Calculated properties

Compound	Symmetry	System	Method	r2SCAN Boltzmann-equation mean phonon linewidth relative to frequency at 300 K [%]	Wave-like tunneling fraction of the lattice thermal conductivity at 300 K from the Boltzmann transport equation with r2SCAN [%]
Cu2SnSe2S	Cc	temperature: 300, grain: 20	Boltzmann equation in r²SCAN	4.13	4.31